* adsorbed CH₃C(O)CHC(CH₂)O on Ru(0001) with preadsorbed Si at 15.7 atoms/nm², in-plane cell area 1.59 nm²: r²SCAN+rVV10//rev-vdW-DF2 (remark: the same calculation in rev-vdW-DF2 missed its lab check on clean surfaces; the search may have missed a lower arrangement of the layer; the clean surface's cell may differ in width) change in adsorbate binding energy from the clean surface (positive = weakened, negative = strengthened) -0.59 eV
* Zn(C₂H₅)₂ adsorbed on C₂H₅-precovered Mo(110) with 3.6 C₂H₅ per nm², in-plane cell area 1.12 nm²: r²SCAN+rVV10//rev-vdW-DF2 (remark: the same calculation in rev-vdW-DF2 missed its lab check on clean surfaces; the layer rearranges into a higher form than its reference, and a lower one may exist; an adsorbed state may be short-lived; it may split as it lands) change in adsorbate binding energy from the clean surface (positive = weakened, negative = strengthened) 0.45 eV